First-principles data

Q: What does r²SCAN+rVV10 give for CoTaTe2 (space group P21/c)?
A: The flatness of the equilibrium shape is 4.435, the share of the equilibrium shape on its main form of face is 68 % and the mean surface energy of the equilibrium shape is 0.43 J/m².

Task: estimate the r2SCAN result for Os2TaAl (space group Fm-3m).
Answer: density 16.49 g/cm³, energy above competing phases -185 meV/atom, cohesive energy 7.60 eV/atom and states at Fermi level 0.03 per eV per atom

Q: What does DD-r²SCANH with spin-orbit coupling give for kyawthuite (BiSbO4)?
A: The calculated band gap is 4.79 eV.

Q: What does PBEsol give for the (10-11) La7GaTi8Sb8O48 surface (space group P312)?
A: The surface energy is 0.82 J/m².